DFT results

We ran TASK on the Mg_V defect in titanium vanadium oxide (TiVO3) in No. 161 (1/8 substitution) and found that its net spin magnetization integrated over the cell is 3 μ_B and its largest atomic spin magnetic moment is 2.341 μ_B.
When a neutral H interstitial in CsNbP2O8 in C2/m (36-atom cell) is calculated with r2SCAN, the net spin magnetization integrated over the cell is 1 μ_B and the largest atomic spin magnetic moment is 0.241 μ_B.